First-principles data

Within r2SCAN+DMFT at 600 K with a fixed double counting, TbFeAl in Amm2 (remark: 4f levels left out) is found to have a daylight transmittance of a 10 nm film of the metal from dynamical mean-field theory of 21 %, a calculated paramagnetic-state gap in the dynamical mean-field theory calculation of optical properties of 0.0 eV, a DMFT optical conductivity integrated up to 0.5 eV, normalized to the band-structure value of 96 %, a DMFT-calculated linear absorption coefficient for 5000 nm light of 25.6 per μm, a reflectivity at 5000 nm (DMFT) of 82 % and a flat-surface solar absorptivity calculated by DMFT of 38 %.